DFT results

PBEsol ΔSCF on r2SCAN+rVV10 geometries run on O-covered Mo(110) (0.50 ML, threefold sites, 2×1), surface Mo atom (bonded to H, O and 10 Mo, and to C of the adsorbate; 1.2 Å below the adsorbate-free surface's top heavy atom) beside reacted InMe3 (split into CH3In (on Mo) and 2 × CH3 (on Mo)), adsorbed at a surface density of 0.89 × 10¹⁴ per cm² (remark: its lab check passed, but had no case like this; other products may be lower) finished: Fermi-referenced Mo 3d5/2 XPS binding energy calibrated to a single measured peak = 228.01 eV, Mo 3d5/2 BE shift from the substrate signal = 0.12 eV